aqueous [Si(H3SiO4)(OH)3], tetrahedral, singlet, ligand bound by 1 O, protonated at O ×3; ligand, in any protonation state: silicate | B3LYP-D4/C-PCM with no outer waters | harmonic wavenumber of the highest-frequency mode: 3816 cm⁻¹
[Fe(C<sub>2</sub>H<sub>8</sub>N<sub>2</sub>)<sub>2</sub>(H<sub>2</sub>O)<sub>2</sub>]³⁺ dissolved in water, octahedral, doublet, ligand bound by 4 amine N; ligand, in any protonation state: ethylenediamine | B3LYP-D4/C-PCM with no outer waters | harmonic wavenumber of the highest-frequency mode: 3798 cm⁻¹
aqueous [GaF(H<sub>2</sub>O)<sub>5</sub>]²⁺ ion, octahedral, singlet | B3LYP-D4/C-PCM with no outer waters | harmonic wavenumber of the highest-frequency mode: 3793 cm⁻¹
neutral complex [Ti(C<sub>7</sub>H<sub>5</sub>O<sub>2</sub>)(OH)<sub>3</sub>(H<sub>2</sub>O)<sub>2</sub>] in water, distorted octahedral, singlet, ligand bound by 1 carboxyl O; ligand, in any protonation state: benzoate | B3LYP-D4/C-PCM with no outer waters | harmonic wavenumber of the highest-frequency mode: 3827 cm⁻¹